Simulation summary

Task: estimate the PBE0-D3(BJ)//ωB97X-D3(BJ) result for the reactant adduct in the vapor-phase ligand-exchange step ScBr₃ + In(CH₃)₃ → Sc(CH₃)Br₂ + In(CH₃)₂Br (singlet) (remark: not checked against measurements).
Answer: relative enthalpy at 298 K (vs. separated reactants) -91.7 kJ/mol

Q: What does r2SCAN-D4//ωB97X-D3(BJ) give for a ligand-exchange intermediate for Ta(CH₃)₂Cl₃(g) + Al(CH₃)₃(g) → Ta(CH₃)₃Cl₂(g) + Al(CH₃)₂Cl(g) (singlet, with both the old and the new bonds) (remark: not checked against measurements)?
A: The relative enthalpy at 298 K (vs. separated reactants) is -32.2 kJ/mol.

Task: estimate the PBE0-D3(BJ)//ωB97X-D3(BJ) result for an intermediate of the gas-phase silylation Pt(acac)2 + SiH2Cl2 → Pt(SiHCl2)(acac) + Hacac (singlet, whose only reacting bonds are the old Pt-O and the new Pt-Si; Hacac: acetylacetone (enol), acac: acetylacetonate) (remark: not checked against measurements).
Answer: relative enthalpy at 298 K (vs. separated reactants) -62.2 kJ/mol

Q: What does r2SCAN-D4//ωB97X-D3(BJ) give for the product complex of the gas-phase abstraction TaH3Cp2 + F → TaH2Cp2 + HF (doublet) (remark: not checked against measurements; strong spin-orbit coupling is left out)?
A: The relative enthalpy at 298 K (vs. separated reactants) is -338.1 kJ/mol.

Q: What does ωB97M-V//ωB97X-D3(BJ) give for the product complex of the gas-phase protolysis W((CH3)3CN)2(N(CH3)2)2 + HCOOH → W((CH3)3CN)2(N(CH3)2)(HCOO) + HN(CH3)2 (singlet) (remark: not checked against measurements)?
A: The relative enthalpy at 298 K (vs. separated reactants) is -108.6 kJ/mol.

Q: What does PW6B95-D3(BJ)//ωB97X-D3(BJ) give for an intermediate complex in the gas-phase insertion reaction of HfF₄ with SiF₂ forming Hf(SiF₃)F₃ (singlet, with both the old and the new bonds) (remark: not checked against measurements)?
A: The relative enthalpy at 298 K (vs. separated reactants) is -88.6 kJ/mol.

Task: estimate the ωB97M-V//ωB97X-D3(BJ) result for the reactant complex of the gas-phase abstraction Cu(Me-amd) + OH → Cu(CH3NC(CH3)NCH2) + H2O (doublet; Me-amd: N,N'-dimethylacetamidinate) (remark: not checked against measurements).
Answer: relative enthalpy at 298 K (vs. separated reactants) -279.3 kJ/mol

Task: estimate the r2SCAN-D4//ωB97X-D3(BJ) result for the initial complex formed between Rh(NH₂)₃F₃ and NH₃ in the gas phase before protolytic cleavage to Rh(NH₂)₄F₂ and HF (doublet) (remark: not checked against measurements; spin-contaminated).
Answer: relative enthalpy at 298 K (vs. separated reactants) -49.6 kJ/mol

Task: estimate the PBE0-D3(BJ)//ωB97X-D3(BJ) result for the initial complex formed between Ta(OH)I₄ and H₂O in the gas phase before protolytic cleavage to Ta(OH)₂I₃ and HI (singlet) (remark: not checked against measurements).
Answer: relative enthalpy at 298 K (vs. separated reactants) -68.6 kJ/mol

Q: What does PBE0-D3(BJ)//ωB97X-D3(BJ) give for an intermediate of the gas-phase ligand exchange Ir(hfac)(CO)2 + BH3 → IrH(CO)2 + BH2OC(CF3)(CHC(CF3)(O)) (singlet, with both the old and the new bonds; hfac: hexafluoroacetylacetonate) (remark: not checked against measurements)?
A: The relative enthalpy at 298 K (vs. separated reactants) is -70.4 kJ/mol.

Q: What does PBE0-D3(BJ)//ωB97X-D3(BJ) give for the pre-reaction complex for the gas-phase abstraction reaction Ga(CH₃)₃ + O → Ga(CH₂)(CH₃)₂ + OH (triplet) (remark: not checked against measurements)?
A: The relative enthalpy at 298 K (vs. separated reactants) is -117.8 kJ/mol.

Task: estimate the PBE0-D3(BJ)//ωB97X-D3(BJ) result for the initial complex formed between YCl₃ and HI in the gas phase before protolytic cleavage to YCl₂I and HCl (singlet) (remark: not checked against measurements).
Answer: relative enthalpy at 298 K (vs. separated reactants) -54.2 kJ/mol